Calculated properties

| Compound | Symmetry | System | Theory | Remark | E_f [eV] |
|---|---|---|---|---|---|
| ordered Hf0.75Zr0.25O2 | P1 | V_Hf[0] (site 1 of 3), 24-atom cell, chemical potentials of the pure elements | DFT-LDA | doubtful: it includes the strain energy of another functional's geometry | 17.2 |
| AuMnSn | F-43m | V_Au[0], 24-atom cell, chemical potentials of the pure elements | MACE-MPA-0 (machine-learned potential) | - | 1.2 |